Computed values

Compound, Space group, System, Functional, Remark, Result
L10 NiFe, P4/mmm, "(110) surface, 3.5 Å film", GGA-PBEsol, -, average DOS within approximately ±0.2 eV of the Fermi level 1.048 states/eV per atom; spin polarisation near the Fermi level -55.40 %; largest single-site spin moment (m_max) 2.798 μB
L12-ordered Fe₃Pt, -, "(111) surface plane, 6.5-Å-thick slab", GGA-PBE, -, average DOS within approximately ±0.2 eV of the Fermi level 1.323 states/eV per atom; spin polarisation near the Fermi level -74.01 %; largest single-site spin moment (m_max) 2.886 μB
RuIr, R3̄m, -, GGA-PBEsol, -, average DOS within approximately ±0.2 eV of the Fermi level 0.887 states/eV per atom; average Fermi velocity 7.199 10⁵ m/s
Co₃Pd, Pmmm, "(110) surface plane, 8.3-Å-thick slab", GGA-PBE, -, average DOS within approximately ±0.2 eV of the Fermi level 0.975 states/eV per atom; spin polarisation near the Fermi level -73.99 %; largest single-site spin moment (m_max) 1.889 μB
B1 HfC, -, "(001) surface plane, 4.6-Å-thick slab", GGA-PBE, -, average DOS within approximately ±0.2 eV of the Fermi level 0.128 states/eV per atom
MoCrAl, I4mm, "(110) surface plane, 4.4-Å-thick slab", GGA-PBE, doubtful, average DOS within approximately ±0.2 eV of the Fermi level 1.101 states/eV per atom
Ta₂NbC₃, Immm, "(001) surface plane, 18.9-Å-thick slab", GGA-PBEsol, -, average DOS within approximately ±0.2 eV of the Fermi level 0.373 states/eV per atom
NiAs-type PdSb, -, -, GGA-PBE, -, average DOS within approximately ±0.2 eV of the Fermi level 0.501 states/eV per atom
PdNiGaAs, Pmn2₁, "(100) surface plane, 5.2-Å-thick slab", r2SCAN meta-GGA, -, average DOS within approximately ±0.2 eV of the Fermi level 0.575 states/eV per atom
ZrNbCN, P4/mmm, "(110) surface plane, 9.1-Å-thick slab", GGA-PBE, -, average DOS within approximately ±0.2 eV of the Fermi level 0.405 states/eV per atom
face-centered cubic Ti, -, "(110) surface plane, 8.6-Å-thick slab", PW91, -, average DOS within approximately ±0.2 eV of the Fermi level 1.505 states/eV per atom
CsZrBr₃, P6₃/mmc, "(101̄0) surface plane, 13.8-Å-thick slab", GGA-PBEsol, -, average DOS within approximately ±0.2 eV of the Fermi level 0.504 states/eV per atom
WP, P6̄m2, "(112̄0) surface plane, 9.6-Å-thick slab", DFT-LDA, -, average DOS within approximately ±0.2 eV of the Fermi level 0.736 states/eV per atom
TlSe, P6₃/mmc, -, GGA-PBE, -, average DOS within approximately ±0.2 eV of the Fermi level 0.543 states/eV per atom; average Fermi velocity 5.391 10⁵ m/s
LiGeSi, R3m, -, GGA-PBE, -, average DOS within approximately ±0.2 eV of the Fermi level 0.290 states/eV per atom; average Fermi velocity 7.488 10⁵ m/s
NbSe2, R-3m, "sheet, 4 layers", r2SCAN+rVV10, -, average DOS within approximately ±0.2 eV of the Fermi level 0.564 states/eV per atom
In₄Sn, C2/m, "(010) surface plane, 7.1-Å-thick slab", GGA-PBE, -, average DOS within approximately ±0.2 eV of the Fermi level 0.600 states/eV per atom
Bi2Te3-type In₂Te₃, -, "2D form, 2-layer stack", DFT-LDA, doubtful, average DOS within approximately ±0.2 eV of the Fermi level 0.353 states/eV per atom
Ta₂Si, I4/mcm, -, r2SCAN meta-GGA, -, average DOS within approximately ±0.2 eV of the Fermi level 0.515 states/eV per atom
Cd₃S₂Te, P3̄m1, "(112̄0) surface plane, 6.0-Å-thick slab", GGA-PBE, -, average DOS within approximately ±0.2 eV of the Fermi level 0.463 states/eV per atom
CdSe, Fm-3m, "(001) surface, 14.3 Å film", PBEsol+D3(BJ), doubtful, average DOS within approximately ±0.2 eV of the Fermi level 0.180 states/eV per atom
Rh, -, "film, in (110) orientation,, thickness ≈ 8 Å, Cu substituted for the outermost Rh", rev-vdW-DF2, -, average DOS within approximately ±0.2 eV of the Fermi level 1.418 states/eV per atom
Rh₃Al, P6₃/mmc, "(0001) surface plane, 4.3-Å-thick slab", BLYP, doubtful, average DOS within approximately ±0.2 eV of the Fermi level 1.557 states/eV per atom
HfTaSn₂S₈, P2/m, "2D form, 2-layer stack", PBE+D3(BJ), -, average DOS within approximately ±0.2 eV of the Fermi level 0.149 states/eV per atom
VHfTaSe6, R3, "sheet, 2 layers", PBE+D3(BJ), -, average DOS within approximately ±0.2 eV of the Fermi level 0.454 states/eV per atom; spin polarisation near the Fermi level 40.78 %; largest single-site spin moment (m_max) 1.476 μB
NiCu5, P4/mmm, "(110) surface, 7.1 Å film", rSCAN, doubtful, average DOS within approximately ±0.2 eV of the Fermi level 0.440 states/eV per atom
MoAl₅, P6₃22, "(101̄0) surface plane, 4.2-Å-thick slab", r2SCAN meta-GGA, -, average DOS within approximately ±0.2 eV of the Fermi level 0.633 states/eV per atom
MoGeSi, I4mm, "(110) surface plane, 11.6-Å-thick slab", r2SCAN meta-GGA, -, average DOS within approximately ±0.2 eV of the Fermi level 0.493 states/eV per atom
Si₂CGe, P3m1, "(112̄0) surface plane, 8.5-Å-thick slab", DFT-LDA, -, average DOS within approximately ±0.2 eV of the Fermi level 0.183 states/eV per atom
RuNi, P4/mmm, "(110) surface plane, 12.8-Å-thick slab", PW91, -, average DOS within approximately ±0.2 eV of the Fermi level 1.574 states/eV per atom
AuCuSn2, P-3m1, "(11-20) surface, 8.5 Å film", PBEsol+D3, -, average DOS within approximately ±0.2 eV of the Fermi level 0.433 states/eV per atom
TaWMoS₆, Cm, -, r2SCAN+rVV10, -, average DOS within approximately ±0.2 eV of the Fermi level 0.280 states/eV per atom